When the formation of AlBr₂* and CH₃CH(CH₂)CH₃* from Al(CH₃CH(CH₂)CH₃)Br₂* on the Al₃Ti(110) surface terminated by aluminum is calculated with optB88-vdW//rev-vdW-DF2 (remark: this method puts whole depositions too far uphill), the reaction energy relative to isolated adsorbed species, without coadsorbate interactions is 0.31 eV.

We ran rev-vdW-DF2 on the reaction CH3NH2* → CH2NH2* + H* on Ru(0001) and found that its TS C···H distance (bond cleavage) is 1.51 Å, its transition-state imaginary-mode wavenumber with immobile slab atoms, sign dropped is 990 cm-1, its net charge on the adsorbate at the saddle point (Bader partitioning) is -0.02 e and its ΔZPE‡ (forward) is -0.17 eV.

When the etch step (*N)2(*NH)Si(NH2) + HF(g) + HF(g) → (*N)(*NH)SiF(NH2) + *NH + HF(g) (HF breaking the Si-N back bond (to *N), with a second HF as the proton's relay) on amorphous Si3N4 with 4.3 NH2 and 4.3 NH per nm² (at the Si that starts bonded to N at 1.71, N at 1.71, N at 1.81 and N at 1.85 Å, whose 1.81 Å bond breaks, 1.16 nm² cell) is calculated with transition-state theory on HSE06-D3(BJ)//r2SCAN+rVV10 (remark: r2SCAN+rVV10 missed its lab check on barriers; a higher saddle may lie on the way; a lower adsorbed state, with the proton already passed, may exist; a proton is already shared or passed in the adsorbed state; its edge-sharing tetrahedra may be unusually reactive; one patch of a glass that a learned potential made; one site of one small amorphous model; the surface is metastable, as it has a lower form), the log10 of the forward rate constant (s⁻¹) at 25 °C, starting from the adsorbed reactant is -14.4, the log10 of the forward rate constant (s⁻¹) at 250 °C, starting from the adsorbed reactant is -2.9 and the log10 of the forward rate constant (s⁻¹) at 600 °C, starting from the adsorbed reactant is 3.3.

When the Σ3 (112) symmetric tilt grain boundary about the [1-10] axis in CsCl-type RuAl, with Sn substituting for Ru (areal solute density 1.15 atoms/nm²) is calculated with PBEsol + Landauer transport (remark: the same calculation in r2SCAN missed its lab check on pure metals' clean boundaries; may not be converged), the change in specific resistance relative to the clean grain boundary is 0.233 fΩ m², the resistance–area product (RA) is 0.855 fΩ m², the mean electron reflectivity is 53.9 % and the conductance per area from the Landauer formula is 0.6296 ×10¹⁵ S/m².

When an O atom (bonded to C, and to Al of the surface) of intact adsorbed EtCOOH on bare NiAl(110) surface (coverage = 1.08/nm2) is calculated with r2SCAN ΔSCF on r2SCAN+rVV10 geometries (remark: not checked against measurements), the core-level O 1s binding-energy shift (relative to O bonded to C in gaseous EtCOOH, after adding the adsorbate-free surface's work function) is -0.45 eV, the initial-state part of the O 1s shift (relative to O bonded to C in gaseous EtCOOH, after adding the adsorbate-free surface's work function) is 2.42 eV and the final-state (screening) part of the O 1s shift (relative to O bonded to C in gaseous EtCOOH, after adding the adsorbate-free surface's work function) is -2.87 eV.

We ran detailed balance with unit sticking on rev-vdW-DF2 on Al(CH3CH(CH2)CH3)2(dmap) adsorbed on Al-terminated θ-CuAl2(001) (dmap: 1-dimethylamino-2-propoxide) (remark: this method missed its lab check on binding energies) and found that its base-10 logarithm of the desorption rate constant in s⁻¹ at 200 °C is 1.1, its base-10 logarithm of the desorption rate constant in s⁻¹ at 300 °C is 4.3 and its base-10 logarithm of the desorption rate constant in s⁻¹ at 400 °C is 6.4.

We ran DFT-HSE06 on interstitial C in 3C-SiC (F-43m) (in its lowest form at each charge) (remark: the spin is unsure; not checked against measurements) and found that its (+1/0) charge transition level above the VBM at -1.5% hydrostatic volume change is 1.763 eV, its (+1/0) charge transition level above the VBM at +1.5% hydrostatic volume change is 1.707 eV, its thermodynamic transition level +1/0 above the valence band edge for -2% biaxial strain on (001), in the most stable defect orientation is 1.621 eV, its thermodynamic transition level +1/0 above the valence band edge for +2% biaxial strain on (001), in the most stable defect orientation is 1.657 eV, its defect level E(+1/0) − E_v in the most stable orientation, uniaxially stressed along [110] to -1% strain is 1.658 eV and its defect level E(+1/0) − E_v in the most stable orientation, uniaxially stressed along [110] to +1% strain is 1.713 eV.

We ran DFT-HSE06 on a substitutional Bi impurity at the Hf site (Bi_Hf) in t-HfO₂ (remark: spin-orbit coupling matters here, and is left out; the host's gap may be too narrow; this method missed its lab check) and found that its charge-state transition level (+/-) referenced to the VBM is 2.14 eV and its charge-state transition level (+/-) under the CBM is 4.17 eV.